Calculated properties

MS2 run on beta-W, biaxially strained by +2.4% in the (110) plane finished: density of states within about 0.2 eV of the Fermi level = 0.326 states/eV per atom
LAK run on InGaPSb [P3m1] finished: density of states within about 0.2 eV of the Fermi level = 0.096 states/eV per atom
WC run on RuSn2 [I4/mcm, No. 140], ε_biax = +2% in the (110) plane, all other strains zero finished: density of states within about 0.2 eV of the Fermi level = 0.682 states/eV per atom
DFT (PBEsol) run on LaNiCu2 [R3m, No. 160] finished: density of states within about 0.2 eV of the Fermi level = 0.554 states/eV per atom, mean Fermi velocity = 3.546 10⁵ m/s, shear modulus (Hill average) = 31.20 GPa, Young's modulus (Hill average) = 84.04 GPa, elastic constant C11 = 161.0 GPa, elastic constant C12 = 73.20 GPa
DFT (PBEsol) run on α-Sn [Fd-3m, No. 227], biaxially strained by -1% in the (111) plane finished: density of states within about 0.2 eV of the Fermi level = 0.068 states/eV per atom, energy relative to the unstrained cell = 1.940 meV/atom, mean in-plane stress, positive in tension = -0.850 GPa
MS-B86bl run on Hf2InN [P63/mmc, No. 194] finished: density of states within about 0.2 eV of the Fermi level = 0.350 states/eV per atom
DFT (PBEsol) run on TiPt3 [I4/mmm, No. 139] finished: density of states within about 0.2 eV of the Fermi level = 0.614 states/eV per atom, mean Fermi velocity = 3.276 10⁵ m/s, Drude plasma energy (mean over directions) = 4.035 eV, Drude plasma energy (in the basal plane) = 3.528 eV, Drude plasma energy (along c) = 4.894 eV, resistivity times mean free path, ρλ (mean over directions) = 15.43 10⁻¹⁶ Ω m²
HISS run on HfTi2VN4 [P3m1, No. 156] finished: density of states within about 0.2 eV of the Fermi level = 0.318 states/eV per atom
DFT (r2SCAN) run on WGe2 [I4/mmm, No. 139], +0.5% [110] uniaxial strain finished: density of states within about 0.2 eV of the Fermi level = 0.206 states/eV per atom, mean Fermi velocity = 4.603 10⁵ m/s, energy relative to the unstrained cell = 0.440 meV/atom, uniaxial stress, positive in tension = 1.942 GPa
mBEEF run on Sr2Ru4Si2AsP [Amm2, No. 38], uniaxially strained by -3% along [010], zero transverse strain finished: density of states within about 0.2 eV of the Fermi level = 0.453 states/eV per atom, energy relative to the unstrained cell = 15.53 meV/atom, uniaxial stress, positive in tension = -8.683 GPa
PBEsol+SOC run on EuPtAgGe2 [I-4m2] (remark: not the ground state) finished: density of states within about 0.2 eV of the Fermi level = 1.344 states/eV per atom, largest spin moment on one atom = 6.426 μB, largest orbital moment on one atom, in size = 0.474 μB
r²SCAN+SOC run on VTaGe4 [C2/m, No. 12], at 20 GPa finished: density of states within about 0.2 eV of the Fermi level = 0.289 states/eV per atom